Q: What does RPBE give for Ga diffusion along the Σ9 (221)[1-10] STGB in fcc Au (remark: the same calculation in r2SCAN missed its lab check)?
A: The segregation energy relative to the most stable site in bulk Au (negative = favourable) is -0.23 eV.